Compound & System & Theory & Remark & Fracture-surface segregation energy of a substitutional solute relative to bulk TiSi$_{2}$, solute on the TiSi$_{2}$ side (negative if bound) [eV] \\
\hline
C54 TiSi$_{2}$(001)/bilayer-graphene coincidence interface with W at a substitutional Ti site & 1 solute per 0.59 nm², 1:4 surface-cell match, 0.1° rotation, graphene strained -2.8% and -3.4%, a < b < c setting & r²SCAN+rVV10 & not checked against measurements; an idealized interface, with no sites tried inside the graphene; the fracture surfaces are metastable & 0.08 \\